Simulation summary

Q: What does optB88-vdW give for orthorhombic FePtNiSi₃ (Pmm2) (remark: doubtful: it includes the strain energy of another functional's geometry)?
A: The formation energy from the elements is -0.21 eV/atom.